| formula | space group | case | functional | remark | result |
|---|---|---|---|---|---|
| GaAlN₂ | P3m1, trigonal | - | r²SCAN | - | mass density 4.752 g/cm³; nearest-neighbor distance averaged over all atoms 1.906 angstrom; cell parameter a 3.143 angstrom; lattice parameter c 5.093 angstrom; average N-site bond length (4 nearest neighbors) 1.920 angstrom |
| HfPtSe₁₀ | - | freestanding sheet, on the lattice of HfZrSe10 | LDA | doubtful | work function Φ 5.3 eV |
| TiSiC2 | P63mc | - | MACE-MPA-0 (machine-learned potential) | - | elastic tensor component C44 62.83 GPa |
| Ta3CrC2 | P63/mmc | - | MACE-MPA-0 (machine-learned potential) | - | elastic tensor component C44 100.2 GPa; polycrystalline Poisson's ratio ν (Hill average) 0.316; longitudinal wave velocity of the polycrystalline aggregate 5.253 km s⁻¹; transverse wave speed c_T in a polycrystalline solid 2.722 km s⁻¹; Debye characteristic temperature from elastic data 385.7 K |
| PrCrRe₃Si₂ | Pnnm, orthorhombic | - | PBE | - | enthalpy of formation -0.4 eV/atom |
| VW4Ge3Si7 | Cm | -1.2% biaxial strain in the (100) plane | PET-OMat-S (machine-learned potential) | - | volume per atom 14 A^3/atom |
| antiperovskite Cr₃GaN | - | - | LDA | - | density of states N(E) averaged over approximately E_F ± 0.2 eV 0.949 states/eV per atom |
| MgGeO2 | P4mm | - | rev-vdW-DF2 | doubtful | hole effective mass (harmonic mean over directions) 1.754 m₀ |